HSE06 hybrid DFT predicts that Cu2In2Se3S in C2 has a largest principal value of the lattice thermal conductivity tensor at 300 K (HSE06, phonon BTE) of 6.06 W/m-K.
r2SCAN+rVV10 predicts that Ti3Ru2OsP3 in Amm2, no. 38 has a magnetic moment of 0.00 μB/atom.
r2SCAN+U predicts that Ho3Ni2TaO9 in P21/c, no. 14 has a calculated density of 9.08 g/cm3 and a signed distance to the hull of all other phases (positive above) of 29 meV per atom.
r2SCAN meta-GGA predicts that Re2IrAl2 in I4/mmm, no. 139 has an E_f of -0.60 eV/atom.
r2SCAN, without spin-orbit coupling, over all directions predicts that Sr4HfN4 in P-1, no. 2 has an average electron effective mass of 0.39 m0.
strained cells' levels (r2SCAN, without spin-orbit coupling) gives HgInAlTe4 in I-4, no. 82 (temperature: 600, bands: hse06, carriers: holes, doping: 19) a deformation potential E_def of the valence band of 2.9 eV.
r2SCAN meta-GGA gives tin dioxide (SnO2) in C2/m, no. 12 a calculated density of 6.68 g/cm3, a signed distance to the hull of all other phases (positive above) of 41 meV per atom and a cohesive energy E_c of 4.81 eV/atom. In experiments on SnO2 (P42/mnm), the cohesive energy is 330 kcal/mol (atomization energy per formula unit). In experiments on SnO2 (cassiterite, P42/mnm), the density is 6.95 g/cm³ (single crystal).
G0W0@r2SCAN, with spin-orbit coupling where it matters, averaged at 300 K, over all directions predicts that platinum disulfide (PtS2) in R-3m, no. 166 has an average electron effective mass m_e* from G0W0 of 0.54 m0.
r2SCAN meta-GGA gives HfTaP2 in P63/mmc, no. 194 a bulk modulus K of 171 GPa.
HSE06 hybrid DFT predicts that TlAgSc2Te4 in Cmcm has a cell volume per atom of 29.5 Å³ per atom.
Boltzmann equation in PET-OMat, on a structure that the potential relaxed and DFT didn't gives CuVO2 in R-3m, no. 166 (temperature: 300) a mean LTC at 300 K (phonon Boltzmann equation, machine-learned force field) of 16.45 W/m-K, a MLIP-BTE lattice thermal conductivity κ_L in the best-conducting direction at 300 K of 23.08 W/m-K, a MLIP-BTE phonon thermal conductivity at 300 K, minimised over all directions of 13.13 W/m-K, a κ_ph anisotropy ratio (max/min, 300 K, MLFF + BTE) of 1.76, a directionally averaged lattice thermal conductivity κ_L of the isotopically pure crystal at 300 K from the phonon BTE with an ML potential of 16.57 W/m-K and a mean ratio of phonon linewidth to phonon frequency at 300 K from the Boltzmann equation with MLIP force constants of 5.66 %.
r2SCAN meta-GGA predicts that V2Mn5Co2Al3 in P-3m1, no. 164 has a magnetic moment of 0.19 μB/atom.
HSE06 hybrid DFT predicts that Cu2BeSnSe4 in I-4 has a computed min. direct gap of 1.20 eV and a computed SOC-corrected band gap of 1.11 eV.
r2SCAN meta-GGA gives Rb2TlGaTe4 in I-42m, no. 121 a shear modulus G of 10 GPa and a modulus of elasticity of 26 GPa.
r2SCAN+rVV10 predicts that the (110) surface of HgCd2Te2Se in Cmc21 has a valence band maximum below the vacuum level of 5.61 eV.
r2SCAN+rVV10 predicts that arsenic oxychloride (AsOCl) in P212121, no. 19 has a cell volume per atom of 20.4 Å³ per atom.
r2SCAN+rVV10 predicts that Nd10Bi5O11 in I4/m, no. 87 has a cell volume per atom of 22.0 Å³ per atom.
r2SCAN+U predicts that HgHfV2O8 in I-4, no. 82 (temperature: 300) has a κ_L along c at 300 K (r2SCAN+U, phonon BTE) of 2.38 W/m-K.
Boltzmann equation in PET-MAD, on a structure that the potential relaxed and DFT didn't predicts that CsCuMg2Te3 in P42/mmc, no. 131 (temperature: 300) has a mean LTC at 300 K (phonon Boltzmann equation, machine-learned force field) of 0.85 W/m-K, a MLIP-BTE lattice thermal conductivity κ_L in the best-conducting direction at 300 K of 0.91 W/m-K, a MLIP-BTE phonon thermal conductivity at 300 K, minimised over all directions of 0.81 W/m-K, a κ_ph anisotropy ratio (max/min, 300 K, MLFF + BTE) of 1.13, a directionally averaged lattice thermal conductivity κ_L of the isotopically pure crystal at 300 K from the phonon BTE with an ML potential of 0.87 W/m-K and a mean ratio of phonon linewidth to phonon frequency at 300 K from the Boltzmann equation with MLIP force constants of 4.80 %.
r2SCAN+U gives WMo2O6 in P321, no. 150 a bulk modulus K of 192 GPa.
r2SCAN meta-GGA gives SrNi12B6 in R-3m, no. 166 a magnetic moment of 0.00 μB/atom.
r2SCAN meta-GGA predicts that a (0001)-oriented surface of Al2Nb6O11 in P-3m1, no. 164 has a valence band maximum below the vacuum level of 4.03 eV.
r2SCAN+DMFT at 600 K with a fixed double counting gives MnFeSi2 in P21, no. 4 (double counting: fixed, bands: r2scan, kelvin: 600) a relative resistivity variation (assumed scattering rate 1/τ → 0.1/τ) of 54 %.
r2SCAN+rVV10 predicts that ErOCl in R-3m, no. 166 (temperature: 300) has a largest principal value of the lattice thermal conductivity tensor at 300 K from r²SCAN with van der Waals interactions of 19.6 W/m-K, a direction-averaged phonon thermal conductivity of the isotopically pure crystal at 300 K from the Boltzmann transport equation with r2SCAN of 13.82 W/m-K, a 4-phonon to total scattering rate ratio for heat-carrying modes (phonon BTE, r2SCAN, 300 K) of 4.0 %, a phonon mean free path at 50% cumulative lattice thermal conductivity at 300 K (BTE, r2SCAN) of 44.8 nm, an aa component of the lattice thermal conductivity tensor at 300 K (BTE with r2SCAN force constants) of 19.62 W/m-K and a κ_ph(300 K) parallel to b from the Peierls–Boltzmann equation at the r²SCAN level of 19.62 W/m-K.
r2SCAN+rVV10 gives KAu8Ga14 in I4/mmm, no. 139 a cell volume per atom of 19.3 Å³ per atom.
DFT (PBEsol) gives ZnB2Se4 in I-4 an E_f of -0.26 eV/atom.
r2SCAN meta-GGA gives K2Na2Ta3WO12 in R3m, no. 160 a calculated density of 7.02 g/cm3, a signed distance to the hull of all other phases (positive above) of 25 meV per atom, a cohesive energy E_c of 6.23 eV/atom and a total density of states (TDOS) at E_F of 0.18 per eV per atom.
r2SCAN meta-GGA gives Lu2CO in P4/mmm, no. 123 a degree of current spin polarization (negative when minority-spin dominated) of 0.00 %, a minimum plasma energy ħω_p over all directions of 2.85 eV, a largest plasma energy ħω_p along any direction of 2.86 eV, a ρ × λ of 44.3 10⁻¹⁶ Ω m², a ρλ along the best axis of 43.9 10⁻¹⁶ Ω m² and a resistivity scaling figure of merit ρ_0 × λ (worst axis) of 45.0 10⁻¹⁶ Ω m².
Meep, on r2SCAN with the gap of HSE06 gives Mg3HfTaN5 in P-1 (gap: HSE06, wavelength: 193, period: 100, width: 30, height: 150) a wire-grid polarisation extinction ratio for 193 nm light of 39.3 dB and a WGP transmittance at 193 nm of 26 %.
r2SCAN+rVV10 gives manganese bismuth telluride (Bi2MnTe4) in R-3m, no. 166 a calculated density of 7.30 g/cm3, a signed distance to the hull of all other phases (positive above) of 12 meV per atom and a cohesive energy E_c of 2.99 eV/atom.
HSE06, on the structure from r2SCAN+rVV10, of the electrons alone, at long wavelengths predicts that RbErMgBr6 in P312, no. 149 has a HSE06-calculated refractive-index anisotropy Δn of 0.079 and a HSE06 refractive index of 1.676.
r2SCAN meta-GGA predicts that MgZr4N6 in P-1, no. 2 has a cell volume per atom of 12.9 Å³ per atom.